DFT results

Within rev-vdW-DF2, the band of the antisymmetric N-H stretch of hydrogen-bonded NH2 bonded to Ru and Si (one mode per cell) at the reacting site after the step Ru(chd)(CO)3 → Ru(chd)(CO)2* + CO (chd = 1,3-cyclohexadiene) on β-Si₃N₄(0001) (NH₂: 6.0 nm⁻², NH: 6.0 nm⁻²) (1.5 nm² supercell) (remark: not checked against measurements; the product may have lower forms) is found to have an IIR per cell (E ⊥ surface) of 0.0 km/mol.
Within harmonic transition-state theory on optB88-vdW//rev-vdW-DF2, the splitting of surface-bound SiH₂I₂ into surface-bound SiHI₂ and H on the Ni/Si-terminated (111) face of NiSi already carrying 6.9 adsorbed chlorine atoms per square nanometer (1.16 nm² surface supercell) (remark: the same calculation in rev-vdW-DF2 missed its lab check on clean surfaces' barriers; it may split as it lands) is found to have a log₁₀ of the forward rate constant kf (s⁻¹) at 200 °C of 2.7, a log₁₀ of the forward rate constant kf (s⁻¹) at 300 °C of 4.5 and a log₁₀ of the forward rate constant kf (s⁻¹) at 400 °C of 5.7.